Calculated properties

polar orthorhombic (Pca21) HfO₂ with Ca on 3.12% of the cation sites and compensating vacancies on 1.56% of the O sites, clamped to the polar phase's (111) plane at +2% biaxial strain, in its own lowest orientation, one quasi-random Hf31CaO63 cell by r²SCAN+rVV10 → effective number of nearest neighbors of Ca 6.0, mean bond length around Ca 2.313 angstrom, effective number of nearest neighbors of Hf 6.6, mean bond length around Hf 2.137 angstrom, effective number of nearest neighbors of O 3.4, mean bond length around O 2.140 angstrom
wurtzite Al₀.₆₇Sc₀.₃₃N co-doped with Ca (8.33% of cation sites) and Hf (8.33% of cation sites), stress-free, one quasi-random Al24Sc16Hf4Ca4N48 cell by r²SCAN+rVV10 → effective number of nearest neighbors of Ca 4.1, mean bond length around Ca 2.283 angstrom, effective number of nearest neighbors of N 3.6, mean bond length around N 1.982 angstrom
polar orthorhombic (Pca21) Hf₀.₅Zr₀.₅O₂ with Ca on 3.12% of the cation sites and compensating vacancies on 1.56% of the O sites, clamped to the polar phase's (111) plane at 0% biaxial strain, in its own lowest orientation, one quasi-random Zr16Hf15CaO63 cell by r²SCAN+rVV10 → effective number of nearest neighbors of Ca 6.0, mean bond length around Ca 2.299 angstrom, effective number of nearest neighbors of Hf 6.7, mean bond length around Hf 2.129 angstrom, effective number of nearest neighbors of Zr 6.6, mean bond length around Zr 2.143 angstrom
monoclinic P21/c Hf₀.₂₅Zr₀.₇₅O₂ with 3.12% cation-site Ca doping and 1.56% of O sites vacant for charge compensation, stress-free, one quasi-random Zr24Hf7CaO63 cell by r²SCAN+rVV10 → effective number of nearest neighbors of Ca 5.9, mean bond length around Ca 2.272 angstrom, effective number of nearest neighbors of Zr 6.6, mean bond length around Zr 2.138 angstrom, effective number of nearest neighbors of Hf 6.7, mean bond length around Hf 2.130 angstrom
Ca-doped monoclinic Hf₀.₅Zr₀.₅O₂ (P21/c) with 3.12% of cation sites doped, charge-compensating O vacancies on 1.56% of O sites and uncompensated O vacancies on a further 3.12%, stress-free, one quasi-random Zr16Hf15CaO61 cell by r²SCAN+rVV10 → effective number of nearest neighbors of Ca 5.9, mean bond length around Ca 2.285 angstrom, effective number of nearest neighbors of Hf 6.5, mean bond length around Hf 2.119 angstrom, effective number of nearest neighbors of Zr 6.4, mean bond length around Zr 2.139 angstrom
monoclinic (P21/c) Hf0.5Zr0.5O2 with Ca on 6.25% of the cation sites and compensating vacancies on 3.12% of the O sites, clamped to the polar phase's (001) plane at -2% biaxial strain, in its own lowest orientation, one quasi-random Hf15Zr15Ca2O62 cell by r²SCAN+rVV10 → effective number of nearest neighbors of Ca 5.6, mean bond length around Ca 2.260 angstrom, effective number of nearest neighbors of Hf 6.5, mean bond length around Hf 2.104 angstrom, effective number of nearest neighbors of Zr 6.4, mean bond length around Zr 2.115 angstrom
(001) MgO/CaO superlattice in the rock-salt structure, 3 and 1 cation planes in turn, stress-free, space group P4/mmm by r²SCAN+rVV10 (remark: not checked against measurements) → effective number of neighbours coordinating calcium 5.9, maximum displacement of calcium atoms from their ideal sites 0.00 angstrom, maximum displacement of oxygen atoms from their ideal sites 0.14 angstrom
Ruddlesden-Popper Sr3Ti2O7 with 1 Ca for Sr in 2 formula units, stress-free, space group P1 by r²SCAN+rVV10 (remark: not checked against measurements) → effective number of neighbours coordinating calcium 7.3, maximum displacement of calcium atoms from their ideal sites 0.16 angstrom, mean bond distance around Ti 1.950 angstrom, shortest Ti–X bond (X = any bonded atom) 1.908 angstrom, effective number of neighbours coordinating titanium 6, maximum displacement of titanium atoms from their ideal sites 0.08 angstrom
polar orthorhombic (Pca21) ZrO₂ with Ca on 3.12% of the cation sites and compensating vacancies on 1.56% of the O sites, clamped to the polar phase's (001) plane at 0% biaxial strain, in its own lowest orientation, one quasi-random Zr31CaO63 cell by r²SCAN+rVV10 → effective number of nearest neighbors of Ca 6.0, mean bond length around Ca 2.300 angstrom, effective number of nearest neighbors of Zr 6.7, mean bond length around Zr 2.143 angstrom, effective number of nearest neighbors of O 3.4, mean bond length around O 2.144 angstrom
wurtzite Al0.75Sc0.25N with Ca on 8.33% of the cation sites and Ti on 8.33% of the cation sites, stress-free, one quasi-random Al28Sc12Ti4Ca4N48 cell by r²SCAN+rVV10 → effective number of nearest neighbors of Ca 4.1, mean bond length around Ca 2.269 angstrom, effective number of nearest neighbors of N 3.6, mean bond length around N 1.946 angstrom
Ca-doped polar orthorhombic (Pca2_1) HfO₂ with Ca on 3.12% of cation sites, compensating vacancies on 1.56% and uncompensated vacancies on 1.56% of the O sites, stress-free, one quasi-random Hf31CaO62 cell by r²SCAN+rVV10 → effective number of nearest neighbors of Ca 5.9, mean bond length around Ca 2.289 angstrom, effective number of nearest neighbors of Hf 6.6, mean bond length around Hf 2.127 angstrom, effective number of nearest neighbors of O 3.4, mean bond length around O 2.129 angstrom
(110) MgO/CaO superlattice in the rock-salt structure, 2 and 2 cation planes in turn, stress-free, space group Pmmn by r²SCAN+rVV10 (remark: not checked against measurements) → effective number of neighbours coordinating calcium 5.9, maximum displacement of calcium atoms from their ideal sites 0.06 angstrom, maximum displacement of oxygen atoms from their ideal sites 0.15 angstrom
Ca-doped polar orthorhombic (Pca2_1) ZrO₂ with Ca on 3.12% of cation sites, compensating vacancies on 1.56% and uncompensated vacancies on 3.12% of the O sites, stress-free, one quasi-random Zr31CaO61 cell by r²SCAN+rVV10 → effective number of nearest neighbors of Ca 5.9, mean bond length around Ca 2.300 angstrom, effective number of nearest neighbors of Zr 6.4, mean bond length around Zr 2.140 angstrom, effective number of nearest neighbors of O 3.4, mean bond length around O 2.142 angstrom
polar orthorhombic (Pca21) Hf₀.₅Zr₀.₅O₂ with Ca on 6.25% of the cation sites and compensating vacancies on 3.12% of the O sites, stress-free, one quasi-random Hf15Zr15Ca2O62 cell by r²SCAN+rVV10 → effective number of nearest neighbors of Ca 5.9, mean bond length around Ca 2.309 angstrom, effective number of nearest neighbors of Hf 6.6, mean bond length around Hf 2.125 angstrom, effective number of nearest neighbors of Zr 6.5, mean bond length around Zr 2.138 angstrom